Calculated properties

Cu in Fm-3m, solute Mn on the (111) surface, unreconstructed, with the A step (close-packed, with a square microfacet), on the vicinal (557) surface with terraces 12.4 Å wide, one Mn per 7.6 Å of step, with Mn in place of a top-layer Cu atom in the terrace's middle by RPBE on rescaled PBEsol geometries → Mn magnetic moment 4.0 μB
Ru in P6_3/mmc, #194, Mn_Ru at the (10-12) CTB by DFT (r2SCAN) (remark: this method probably overstates the magnetism) → magnetic moment of Mn (on the tighter site in the fault plane) 2.80 μB, m_Mn away from the fault (bulk-like site) 3.12 μB
WC in P-6m2, #187, vacancy-assisted Mn migration, substitutional on the W site, paired with V_W by optB86b-vdW on r2SCAN geometries → Mn magnetic moment in the lowest-energy configuration 0.74 μB
Al in Fm-3m, #225, Mn_Al at the (111) CTB by DFT (r2SCAN) → magnetic moment of Mn at the site nearest the fault plane 3.25 μB, m_Mn away from the fault (bulk-like site) 3.24 μB
CdTe in F-43m, #216, substitutional Mn on the Cd site at the (111) intrinsic stacking fault, net charge 0 e by DFT (r2SCAN) → magnetic moment of Mn at the site nearest the fault plane 4.56 μB, m_Mn away from the fault (bulk-like site) 4.56 μB
ScAl3 in Pm-3m, #221, vacancy-assisted Mn migration, substitutional on the Al site, paired with V_Al by PBEsol on r2SCAN geometries → magnetic moment of Mn at the transition state 3.12 μB
BAs in F-43m, Mn on B's site at the coherent twin boundary on (111), a rotation twin, charge -1 by DFT (r2SCAN) → magnetic moment of Mn at the site nearest the fault plane 3.98 μB, m_Mn away from the fault (bulk-like site) 3.98 μB
Ir in Fm-3m, #225, substitutional Mn on the Ir site at the (111) intrinsic stacking fault by DFT (r2SCAN) → magnetic moment of Mn at the site nearest the fault plane 3.50 μB, m_Mn away from the fault (bulk-like site) 3.41 μB